First-principles data

Crystal; Symmetry; System; Functional; Remark; Result
WC (tungsten carbide); No. 187; WC prototype, relaxed (0001)[1-100] shear at constant hydrostatic pressure P = −2 GPa, stress and strain referenced to the unsheared state at that pressure; r2SCAN meta-GGA; -; "relative volume change at 1.4% shear strain 0.0 %; relative volume change at 3.5% shear strain 0.1 %; relative volume change at 7% shear strain 0.4 %; relative volume change at 10.5% shear strain 0.8 %; relative volume change at 12.2% shear strain 1.1 %; relative volume change at 14% shear strain 1.5 %"
Si (silicon); No. 194; hexagonal-diamond structure, in tension along [10-10], other stresses relaxed; RPBE; -; "true tensile stress σ at ε = 15% 17.4 GPa; true tensile stress σ at ε = 17.5% 18.4 GPa; true tensile stress σ at ε = 20% 18.7 GPa; true tensile stress σ at ε = 22.5% 18.8 GPa; true tensile stress σ at ε = 25% 18.6 GPa; true tensile stress σ at ε = 27.5% 18.1 GPa"
Ir(111), with a quarter layer of O in fcc hollows (2×2); -; "surface Ir atom (bonded to H, O and 9 Ir; 1.2 Å below the adsorbate-free surface's top heavy atom; one of 2 alike) beside reacted SiH2(NMe2)2 (split into C4H12N2Si (on Ir and O), H (on O) and H (on Ir)), coverage 0.98 per nm²"; r2SCAN+rVV10; other products may be lower; "bond length d(Ir-H) 1.94 Å; bond length d(Ir-O) 2.06 Å; smallest bonded Ir–Ir distance 2.65 Å; longest Ir-Ir bond distance 2.80 Å"
perovskite cell of 8 BaTiO3 units with co-substitution of 1 Ba by Ca and 1 Ti by Zr; -; single SQS realization, relaxed to zero stress then held at constant strain, R3m symmetry, a ≤ b ≤ c in the pseudocubic frame, monodomain state at 0 K; DFT (PBEsol); "the same calculation in r2SCAN+rVV10 missed its lab check; the cell is polar, so this may be a frozen ferroelectric's response"; "orientationally averaged static dielectric constant 58.4; static εr (E ∥ a) 58.4; static dielectric constant along b 58.4; static permittivity εc 58.4"